First-principles data

Crystal & Symmetry & Functional & Result \\
\hline
orthorhombic MgTaNbO$_6$ & No. 18 & r2SCAN & Mg rms displacement from equilibrium along a, ⟨u_a²⟩^(1/2), at 298 K 0.071 angstrom; rms displacement of Mg along the b axis at 298 K 0.075 angstrom; rms displacement of Mg along c at 298 K 0.077 angstrom; Ta rms displacement from equilibrium along a, ⟨u_a²⟩^(1/2), at 298 K 0.055 angstrom; rms displacement of Ta along the b axis at 298 K 0.058 angstrom; rms displacement of Ta along c at 298 K 0.058 angstrom \\
monoclinic V$_2$Pd$_6$Au & No. 12 & r2SCAN & modulus of the gold nuclear quadrupole coupling e²Qq/h 222 MHz; frequency of the uppermost Au NQR line 113 MHz \\